| formula | space group | system | theory | remark | result | experiment |
|---|---|---|---|---|---|---|
| TiTa4Mn5 | P4/mmm | - | DFT-r2SCAN | - | lowest optical phonon at the zone centre (negative if imaginary) 51.72 cm⁻¹ | - |
| Sr2Ni3 | P-3m1 | (10-10) slab, 10.5 Å slab | vdW-DF-cx | doubtful: it includes the strain energy of another functional's geometry | surface energy 1.24 J/m² | - |
| TiO2 | Pnma | (001) slab, 13.6 Å slab | DFT-r2SCAN | - | electron affinity 3.87 eV | TiO2 (rutile, P42/mnm): electron affinity 3.9 eV (approximate) |
| PVS4 | P-1 | neutral S interstitial, 36-atom cell | vdW-DF | - | density of states within about 0.4 eV of the Fermi level 0.332 states/eV per atom; net spin moment of the cell 0.053 μB; largest spin moment on one atom 1.380 μB | - |
| Rh3Cu3S8 | R-3m | neutral S vacancy (V_S) (next to 2 Cu and 2 Rh), 28-atom simulation cell | PBEsol+DMFT | - | largest lasting moment of a d shell in the paramagnet 0.069 μB; largest instantaneous moment of a d shell 1.219 μB | - |
| SnSiS2Se2 | P1 | - | HSE06+D3 | - | electron effective mass 0.29 electron masses | - |
| Au5BiS4 | P-1 | As substituting for S (As_S) (2-fold site), on 1 of 12 sublattice sites | DFT-PBEsol | - | substitution energy 0.85 eV | - |
| NdTe3 | Cmcm | - | LDA+U | doubtful: the run may have ended in a false, metastable or unconverged electronic or spin state | magnetic moment 0.82 μB per atom | - |
| Zr4AuGa | P4/mcc | neutral interstitial Au (Au_i), 24-atom simulation cell | r2SCAN+D3(BJ)-ATM | - | density of states within about 0.4 eV of the Fermi level 0.958 states/eV per atom | - |
| Ti3Ta3Ge4 | C2 | neutral Ti vacancy (site 1 of 2), 30-atom cell | DFT-r2SCAN | - | density of states within about 0.4 eV of the Fermi level 0.458 states/eV per atom | - |
| Zn8S7Se | P-4m2 | - | DFT-r2SCAN | - | lattice constant a 3.836 Å; lattice constant c 21.68 Å | - |
| MgMoRh2 | P4/mmm | neutral Mg-on-Mo antisite defect (Mg_Mo), 32-atom simulation cell | DFT-PBEsol | - | density of states within about 0.4 eV of the Fermi level 0.624 states/eV per atom | - |
| ZrIr2Si | - | (001) film, about 10 Å thick, orientation given in the ordered crystal's axes, with ruthenium in place of the outermost iridium | DFT-PBEsol | - | work function 3.75 eV | - |
| K2ScTlCl6 | R3 | Ba substituting for K (Ba_K) (site 1 of 2), on 1 of 8 sublattice sites | DFT-r2SCAN | - | substitution energy -0.38 eV | - |
| Al3PAs2 | Pm | neutral P-on-Al antisite defect (P_Al) (site 3 of 6), 48-atom host supercell, chemical potentials taken from the elemental phases | DFT-PBEsol | - | formation energy 2.64 eV | - |
| CaPt2 | P63/mmc | - | DFT-r2SCAN | - | density of states within about 0.4 eV of the Fermi level 0.514 states/eV per atom | - |